With binary-encounter-Bethe (BEB) theory on G0W0 levels//ωB97X-D3(BJ), we obtain for gaseous TaCl4(OEt) (name: tetrachloro(ethoxo)tantalum) (remark: not checked against measurements) a total electron-impact ionization cross section Q_ion(12 eV) of 0.369 Å², a total electron-impact ionization cross section Q_ion(15 eV) of 3.24 Å², a total electron-impact ionization cross section Q_ion(20 eV) of 9.28 Å², a total electron-impact ionization cross section Q_ion(30 eV) of 17.5 Å², a total electron-impact ionization cross section Q_ion(50 eV) of 24.0 Å² and a total electron-impact ionization cross section Q_ion(70 eV) of 25.3 Å².
Calculations on gaseous ZrCl3(OMe) (name: trichloro(methoxo)zirconium) with binary-encounter-Bethe (BEB) theory on Hartree-Fock orbitals with an ωB97M-V threshold (remark: not checked against measurements) yield a total electron-impact ionization cross section Q_ion(12 eV) of 0.128 Å² and a total electron-impact ionization cross section Q_ion(15 eV) of 1.68 Å².
With binary-encounter-Bethe (BEB) theory on G0W0 levels//ωB97X-D3(BJ), we obtain for gaseous GeFBr (name: bromofluorogermylene) (remark: not checked against measurements) a total electron-impact ionization cross section Q_ion(12 eV) of 0.412 Å², a total electron-impact ionization cross section Q_ion(15 eV) of 1.62 Å², a total electron-impact ionization cross section Q_ion(20 eV) of 3.67 Å², a total electron-impact ionization cross section Q_ion(30 eV) of 6.31 Å², a total electron-impact ionization cross section Q_ion(50 eV) of 8.26 Å² and a total electron-impact ionization cross section Q_ion(70 eV) of 8.57 Å².
With binary-encounter-Bethe (BEB) theory on G0W0 levels//ωB97X-D3(BJ), we obtain for gaseous ZnCl2(C2H4) (name: dichloro(ethylene)zinc) (remark: not checked against measurements) a total electron-impact ionization cross section Q_ion(12 eV) of 0.288 Å², a total electron-impact ionization cross section Q_ion(15 eV) of 2.08 Å², a total electron-impact ionization cross section Q_ion(20 eV) of 5.28 Å², a total electron-impact ionization cross section Q_ion(30 eV) of 9.95 Å², a total electron-impact ionization cross section Q_ion(50 eV) of 13.8 Å² and a total electron-impact ionization cross section Q_ion(70 eV) of 14.7 Å².
With binary-encounter-Bethe (BEB) theory on G0W0 levels//ωB97X-D3(BJ), we obtain for gaseous TaCl5(NH3) (name: amminepentachlorotantalum) (remark: not checked against measurements) a total electron-impact ionization cross section Q_ion(12 eV) of 0.477 Å², a total electron-impact ionization cross section Q_ion(15 eV) of 3.79 Å², a total electron-impact ionization cross section Q_ion(20 eV) of 9.93 Å², a total electron-impact ionization cross section Q_ion(30 eV) of 17.9 Å², a total electron-impact ionization cross section Q_ion(50 eV) of 24.0 Å² and a total electron-impact ionization cross section Q_ion(70 eV) of 25.0 Å².
With binary-encounter-Bethe (BEB) theory on G0W0 levels//ωB97X-D3(BJ), we obtain for gaseous RhCl2 (name: rhodium dichloride) (remark: not checked against measurements) a total electron-impact ionization cross section Q_ion(12 eV) of 0.297 Å², a total electron-impact ionization cross section Q_ion(15 eV) of 2.09 Å², a total electron-impact ionization cross section Q_ion(20 eV) of 5.13 Å², a total electron-impact ionization cross section Q_ion(30 eV) of 8.95 Å², a total electron-impact ionization cross section Q_ion(50 eV) of 11.9 Å² and a total electron-impact ionization cross section Q_ion(70 eV) of 12.5 Å².
Calculations on gaseous WOCl4(thf) (name: tetrachlorooxo(tetrahydrofuran)tungsten) with binary-encounter-Bethe (BEB) theory on Hartree-Fock orbitals with an ωB97M-V threshold (remark: not checked against measurements; its ionization threshold is unsure) yield a total electron-impact ionization cross section Q_ion(12 eV) of 0.180 Å², a total electron-impact ionization cross section Q_ion(15 eV) of 2.20 Å², a total electron-impact ionization cross section Q_ion(20 eV) of 8.03 Å², a total electron-impact ionization cross section Q_ion(30 eV) of 17.0 Å², a total electron-impact ionization cross section Q_ion(50 eV) of 25.1 Å² and a total electron-impact ionization cross section Q_ion(70 eV) of 27.1 Å².
With binary-encounter-Bethe (BEB) theory on G0W0 levels//ωB97X-D3(BJ), we obtain for gaseous Cl2O (name: dichlorine monoxide) (remark: not checked against measurements) a total electron-impact ionization cross section Q_ion(12 eV) of 0.0785 Å², a total electron-impact ionization cross section Q_ion(15 eV) of 0.892 Å², a total electron-impact ionization cross section Q_ion(20 eV) of 2.62 Å², a total electron-impact ionization cross section Q_ion(30 eV) of 5.21 Å², a total electron-impact ionization cross section Q_ion(50 eV) of 7.50 Å² and a total electron-impact ionization cross section Q_ion(70 eV) of 8.05 Å².
With binary-encounter-Bethe (BEB) theory on Hartree-Fock orbitals with an ωB97M-V threshold, we obtain for gaseous CuF(OH) (name: fluoro(hydroxo)copper) (remark: not checked against measurements) a total electron-impact ionization cross section Q_ion(12 eV) of 0.0273 Å².
With binary-encounter-Bethe (BEB) theory on G0W0 levels//ωB97X-D3(BJ), we obtain for gaseous MnOF2 (name: difluorooxomanganese) (remark: not checked against measurements) a total electron-impact ionization cross section Q_ion(12 eV) of 0.00465 Å², a total electron-impact ionization cross section Q_ion(15 eV) of 0.156 Å², a total electron-impact ionization cross section Q_ion(20 eV) of 1.32 Å², a total electron-impact ionization cross section Q_ion(30 eV) of 3.38 Å², a total electron-impact ionization cross section Q_ion(50 eV) of 5.60 Å² and a total electron-impact ionization cross section Q_ion(70 eV) of 6.55 Å².
Calculations on gaseous BCl2(OSiMe3) (name: dichloro(trimethylsiloxy)borane) with binary-encounter-Bethe (BEB) theory on G0W0 levels//ωB97X-D3(BJ) (remark: not checked against measurements) yield a total electron-impact ionization cross section Q_ion(12 eV) of 0.217 Å², a total electron-impact ionization cross section Q_ion(15 eV) of 2.27 Å², a total electron-impact ionization cross section Q_ion(20 eV) of 7.56 Å², a total electron-impact ionization cross section Q_ion(30 eV) of 15.0 Å², a total electron-impact ionization cross section Q_ion(50 eV) of 21.1 Å² and a total electron-impact ionization cross section Q_ion(70 eV) of 22.2 Å².
With binary-encounter-Bethe (BEB) theory on G0W0 levels//ωB97X-D3(BJ), we obtain for gaseous SnO(OH) (name: hydroxooxotin) (remark: not checked against measurements) a total electron-impact ionization cross section Q_ion(12 eV) of 0.246 Å², a total electron-impact ionization cross section Q_ion(15 eV) of 1.19 Å², a total electron-impact ionization cross section Q_ion(20 eV) of 2.87 Å², a total electron-impact ionization cross section Q_ion(30 eV) of 5.10 Å², a total electron-impact ionization cross section Q_ion(50 eV) of 6.98 Å² and a total electron-impact ionization cross section Q_ion(70 eV) of 7.44 Å².
With binary-encounter-Bethe (BEB) theory on Hartree-Fock orbitals with an ωB97M-V threshold, we obtain for gaseous Ni(OAc)2 (name: bis(acetato)nickel) (remark: not checked against measurements; a ground state's spin is unsure) a total electron-impact ionization cross section Q_ion(12 eV) of 0.0354 Å², a total electron-impact ionization cross section Q_ion(15 eV) of 0.706 Å² and a total electron-impact ionization cross section Q_ion(20 eV) of 3.24 Å².
Calculations on gaseous InF(OH)2 (name: fluorodihydroxoindium) with binary-encounter-Bethe (BEB) theory on G0W0 levels//ωB97X-D3(BJ) (remark: not checked against measurements) yield a total electron-impact ionization cross section Q_ion(12 eV) of 0.00564 Å², a total electron-impact ionization cross section Q_ion(15 eV) of 0.647 Å², a total electron-impact ionization cross section Q_ion(20 eV) of 2.31 Å², a total electron-impact ionization cross section Q_ion(30 eV) of 4.90 Å², a total electron-impact ionization cross section Q_ion(50 eV) of 7.80 Å² and a total electron-impact ionization cross section Q_ion(70 eV) of 8.89 Å².
Calculations on gaseous RhCl3 (name: rhodium trichloride) with binary-encounter-Bethe (BEB) theory on G0W0 levels//ωB97X-D3(BJ) (remark: not checked against measurements; a ground state's spin is unsure) yield a total electron-impact ionization cross section Q_ion(12 eV) of 0.470 Å², a total electron-impact ionization cross section Q_ion(15 eV) of 2.46 Å², a total electron-impact ionization cross section Q_ion(20 eV) of 6.28 Å², a total electron-impact ionization cross section Q_ion(30 eV) of 11.2 Å², a total electron-impact ionization cross section Q_ion(50 eV) of 15.0 Å² and a total electron-impact ionization cross section Q_ion(70 eV) of 15.8 Å².
With binary-encounter-Bethe (BEB) theory on G0W0 levels//ωB97X-D3(BJ), we obtain for gaseous NiCl2(NHMe2) (name: dichloro(dimethylamine)nickel) (remark: not checked against measurements) a total electron-impact ionization cross section Q_ion(12 eV) of 0.544 Å², a total electron-impact ionization cross section Q_ion(15 eV) of 2.49 Å², a total electron-impact ionization cross section Q_ion(20 eV) of 6.19 Å², a total electron-impact ionization cross section Q_ion(30 eV) of 11.7 Å², a total electron-impact ionization cross section Q_ion(50 eV) of 16.6 Å² and a total electron-impact ionization cross section Q_ion(70 eV) of 17.9 Å².
Calculations on gaseous SF4Br (name: bromotetrafluorosulfur) with binary-encounter-Bethe (BEB) theory on Hartree-Fock orbitals with an ωB97M-V threshold (remark: not checked against measurements; a species has a lower, rearranged form) yield a total electron-impact ionization cross section Q_ion(12 eV) of 0.0349 Å², a total electron-impact ionization cross section Q_ion(15 eV) of 0.499 Å², a total electron-impact ionization cross section Q_ion(20 eV) of 1.71 Å², a total electron-impact ionization cross section Q_ion(30 eV) of 4.55 Å² and a total electron-impact ionization cross section Q_ion(50 eV) of 7.69 Å².
With binary-encounter-Bethe (BEB) theory on G0W0 levels//ωB97X-D3(BJ), we obtain for gaseous BF3(py) (name: trifluoro(pyridine)boron) (remark: not checked against measurements) a total electron-impact ionization cross section Q_ion(12 eV) of 0.125 Å², a total electron-impact ionization cross section Q_ion(15 eV) of 0.969 Å², a total electron-impact ionization cross section Q_ion(20 eV) of 3.86 Å², a total electron-impact ionization cross section Q_ion(30 eV) of 9.28 Å², a total electron-impact ionization cross section Q_ion(50 eV) of 14.7 Å² and a total electron-impact ionization cross section Q_ion(70 eV) of 16.5 Å².
With binary-encounter-Bethe (BEB) theory on G0W0 levels//ωB97X-D3(BJ), we obtain for gaseous SiF(OMe)3 (name: fluorotrimethoxysilane) (remark: not checked against measurements) a total electron-impact ionization cross section Q_ion(12 eV) of 0.0939 Å², a total electron-impact ionization cross section Q_ion(15 eV) of 1.21 Å², a total electron-impact ionization cross section Q_ion(20 eV) of 4.43 Å², a total electron-impact ionization cross section Q_ion(30 eV) of 10.0 Å², a total electron-impact ionization cross section Q_ion(50 eV) of 15.4 Å² and a total electron-impact ionization cross section Q_ion(70 eV) of 17.0 Å².